Computed values

Crystal, Space group, System, Theory, Remark, Result
V4Rh4Co, I4/mmm, "Pd-on-Rh substitution, 1 in every 12 substituted", PBEsol, -, substitution energy 0.5 eV
caesium silver bismuth chloride, I4/m, -, PET-OMAD-S (machine-learned potential), -, Voigt–Reuss–Hill shear modulus 6.88 GPa; VRH Young's modulus 19.08 GPa; second-order elastic constant C11 37.24 GPa; second-order elastic constant C12 20.93 GPa; second-order elastic constant C13 23.36 GPa; second-order elastic constant C33 43.46 GPa
hafnium triselenide, -, two-dimensional crystal, r²SCAN+D3(BJ)-ATM, -, E_vac − E_VBM 5.6 eV
La2Ag2O5, C2/m, "(100)-oriented surface, 12.3 Å slab", r2SCAN, doubtful, vacuum work function 4.8 eV
La3GaO, P4/mmm, "neutral missing Ga atom, vs. pure elements, 25 atoms/cell", LDA, doubtful: it includes the strain energy of another functional's geometry, ΔEf 1.4 eV
Cs2AgAs, Cmcm, "neutral missing Ag atom, 32 atoms/cell", r2SCAN, -, average nearest-neighbor outward relaxation at the defect site 0.013 Å; greatest distance moved by any host atom 0.147 Å
K2CdGeSe4, I-42m, "(001)-oriented surface, 13.6 Å slab", PET-MAD-S 1.6 (machine-learned potential), -, specific surface energy 0.7 J m⁻²
AgHS, Ama2, "(110) surface, 4.3 Å film", PBEsol, -, specific surface energy 0.2 J m⁻²
TiNb3Si2, Fmm2, -, PET-OMat-S (machine-learned potential), -, E_f -0.6 eV atom⁻¹
Sr6Sb3O2, -, "slab cut parallel to the (101) plane, thickness: approx. 15 Å, indexing: ordered cell, substitution: S for outermost O", r2SCAN, -, vacuum work function 3.5 eV
RuIrCu2Al8, P422, "neutral missing Ir atom, 48 atoms/cell", HSE06, -, DOS near EF (about ±0.4 eV) 0.334 states/eV per atom
CaNiSi2, -, "(11-20) film, about 8 Å thick (on the ordered crystal's own axes)", HSE06, -, calculated Eg 0.0 eV
FePt8, -, "slab cut parallel to the (100) plane, parent-cubic {110} orientation, thickness of about 8 Å, with replacement of the outermost platinum by copper", HSE06, -, DOS near EF (about ±0.2 eV) 0.358 states/eV per atom; spin polarisation in the vicinity of the Fermi level -0.03 %; maximum local spin moment 3.554 Bohr magnetons
MoPt3Pd3, P63/m, "(0001) surface, 9.0 Å film", PBEsol, -, specific surface energy 2.0 J m⁻²
SrHf3As4, P63/mmc, -, r2SCAN, -, unit-cell edge length a 3.909 Å; cell length c 26.53 Å
K2SrTa2O7, I4/mmm, "F-on-O substitution (site 1 of 3), 1 in every 14 substituted", PBEsol, doubtful, net spin magnetisation per cell 0.250 Bohr magnetons; maximum local spin moment 0.050 Bohr magnetons